DFT results

Cadmium diffusing by the vacancy mechanism in hafnium carbide (HfC) (Fm-3m, #225) (occupying the Hf lattice site, associated with a missing Hf atom) was studied in r²SCAN (remark: not checked against measurements; a lower resting form isn't counted; a lower path may be missing; activation energies built on it missed their lab check), where its migration barrier in all three dimensions equals 4.40 eV and its highest saddle-point energy for solute jumps, relative to the most stable solute–vacancy pair equals 3.52 eV.
Within r2SCAN ΔSCF on r2SCAN+rVV10 geometries, an F atom (in a molecule with no bond to the surface; bonded to Cl; F-Cl 1.60 Å) of intact adsorbed ClF3 on surface-fluorinated (-111)-oriented monoclinic HfO2 (fluorine areal density 18.3 nm⁻²) (surface concentration Γ = 0.76 nm⁻²) (remark: not checked against measurements; the surface is metastable, as it has a lower form; partly dissociated, with a bond stretched by over 18%; a bond of the surface opens) is found to have an initial-state part of the F 1s shift (relative to F bonded to Cl in gaseous ClF3, 1.61 Å from its heavy neighbour) of 1.49 eV.
Within LC-ωPBE-D3(BJ)/SMD//B3LYP-D4, the aqueous cleavage of the Si-O bond of Si(OH)3-OPO(OH)2 (a cluster model of phosphosilicate glass) by OH⁻ with N(CH3)4⁺ (3 further explicit waters, etchant at 1 mol/L, its parts already together, associative path) (remark: this method missed its lab check; the change with temperature is unreliable) is found to have a log10 of the per-bond transition state theory rate in s⁻¹ at 80 °C with 1 M preformed etchant complex of 5.1.
the formation of CrO(BCl2O)Cl3 from CrO2Cl2 and BCl3 via gas-phase addition was studied in ωB97M-V//ωB97X-D3(BJ) (remark: not checked against measurements; part of the path wasn't followed, so the barrier may be higher), where its singlet TS enthalpy at 298 K with respect to the isolated reactants (step 1 of 2) equals 65.1 kJ mol⁻¹.
the reaction Ni(CH2CHCH2)2* → Ni(CH2CHCH2)* + CH2CHCH2* on Ni-terminated δ-Ni2Si(100) (axes b < a < c) precovered with 6.7 CH3 per nm² (1.05 nm² cell) was studied in r2SCAN+rVV10//rev-vdW-DF2 (remark: the same calculation in rev-vdW-DF2 missed its lab check on clean surfaces' barriers; the layer rearranges into a higher form than its reference, and a lower one may exist; DFT didn't follow the whole path), where its transition-state energy relative to the adsorbed reactant equals 1.44 eV and its E_TS − E(gas-phase reactant) equals 0.89 eV.
a normal As–As bond in the vicinity of the GaAs(001)/Al2O3 interface (GaAs with As termination) (1.0 Å into the GaAs from interface 1, the upper As-terminated (001) face of GaAs against Al2O3, total charge 0, reaction: among the atoms of As-As + HF, a step that breaks As-H and forms As-H) was studied in RPBE + transition-state theory with a kT/h prefactor (remark: one path at one site in one model; a more direct path may be much lower; not checked against measurements), where its common logarithm of the forward rate coefficient in s⁻¹, with zero-point correction, at 125 °C equals -5.5, its common logarithm of the forward rate coefficient in s⁻¹, with zero-point correction, at 400 °C equals 2.3, its log10 of the ZPE-corrected reverse rate constant in s⁻¹ at 125 °C equals 0.6 and its log10 of the ZPE-corrected reverse rate constant in s⁻¹ at 400 °C equals 5.9.
Within DD-PBE0 on HSE06 geometries, the Hf_Al–V_Al pair in θ-aluminum oxide (C2/m, #12) (charge +1, spin 3/2, on the Al site with 4 O at a mean 1.77 Å and the Al site with 4 O at a mean 1.77 Å, about Cs symmetry, nucleus: Hf with 6 O at 1.98 to 2.16 Å, part of the defect, 3.41 Å from the atom with the most spin) (remark: the ground state is unsure; the isotropic part lacks core polarization) is found to have a Hf-177 isotropic HFCC of -5.83 MHz and a ¹⁷⁷Hf anisotropic hyperfine parameter b (A∥ = a + 2b) of 0.74 MHz.
An ordered alloy with Te on 1 of 16 Mo sites in Mo (Im-3m) (neutral Mo15Te cell of symmetry Pm-3m, in tension along [100], other stresses relaxed) was studied in r²SCAN, where its volume strain ε_V in tension at ε = 1% equals 0.4 %, its volume strain ε_V in tension at ε = 2.5% equals 1.0 %, its volume strain ε_V in tension at ε = 5% equals 2.0 %, its volume strain ε_V in tension at ε = 7.5% equals 3.0 %, its volume strain ε_V in tension at ε = 10% equals 3.8 % and its volume strain ε_V in tension at ε = 12.5% equals 4.4 %.
A surface O atom (bonded to Si; accepting an H bond from N; 0.1 Å above the adsorbate-free surface's top heavy atom) beside reacted Sn(NMe2)4 (turned into C8H26N4Sn (with H2 from the slab, on Ge)) on Si0.5Ge0.5(100) surface with OH bound to the Si atom and H to the Ge atom of each dimer, on alternating sides of the row (surface concentration Γ = 0.82 nm⁻²) was studied in r2SCAN+rVV10 (remark: one random arrangement of the alloy; other products may be lower), where its O–Si bond length equals 1.57 Å and its accepted H-bond length (H···acceptor, N donor) equals 1.60 Å.
The C_Si–Na_i pair in α-quartz silica (P3_221, #154) (charge 0, spin 1/2, about C1 symmetry, nucleus: Na with 6 O at 2.10 to 2.77 Å, part of the defect, 2.91 Å from the atom with the most spin) was studied in PBEsol on HSE06 geometries (remark: the isotropic part lacks core polarization), where its a_iso(²³Na) equals 13.9 MHz and its ²³Na axial hyperfine parameter b (with A∥ = a + 2b) equals 0.86 MHz.
Zn and Hf co-doped wurtzite AlN (8.33% and 8.33% of cation sites, respectively) ((0001)-oriented film at 0% epitaxial strain, biaxial, one Al40Zn4Hf4N48 special quasirandom structure, uniform switching through the hexagonal layered (h-BN-type) phase) was studied in GGA-PBEsol (remark: the same calculation in r2SCAN+rVV10 missed its lab check; real films switch at far lower fields), where its theoretical intrinsic coercivity from the steepest slope of the polarization-reversal path, forward equals 28.2 MV/cm and its ideal coercive field from the steepest point of the switching energy profile, backward equals 28.3 MV/cm.
Within transition-state theory on RPBE//r2SCAN+rVV10, the reaction N-Zr(NMe2)3* + N2H4 → N-Zr(NMe2)2(NHNH2)* + HNMe2 (co-reactant's ligand exchange; following N-H* + Zr(NMe2)4 → N-Zr(NMe2)3* + HNMe2; the grafted Zr is bonded to one NH and one NH2 of the surface) on β-Si3N4(0001) surface with 6.0 NH2/nm² and 6.0 NH/nm² (periodic cell with a 1.50 nm² cross section) (remark: r2SCAN+rVV10 missed its lab check on barriers) is found to have a decadic logarithm of the unimolecular rate constant (s⁻¹) for reaction of the adsorbed complex at 100 °C of -3.5, a decadic logarithm of the unimolecular rate constant (s⁻¹) for reaction of the adsorbed complex at 200 °C of 0.0, a decadic logarithm of the unimolecular rate constant (s⁻¹) for reaction of the adsorbed complex at 300 °C of 2.3 and a decadic logarithm of the unimolecular rate constant (s⁻¹) for reaction of the adsorbed complex at 400 °C of 3.9.